| Compound | System | Theory | Remark | Maximum H recoil energy in the slab [eV] |
|---|---|---|---|---|
| rearranged form of amorphous Si3N4 with NH2 and NH | one impact of a neutral 25 eV Ar atom, incident along the normal, on a line that passes 1.32 Å from N 3.1 Å below the top and 1.86 Å from N 2.8 Å below the top, slab at 0 K | r²SCAN molecular dynamics | one trajectory, not a mean; a learned potential made the glass | 0.76 |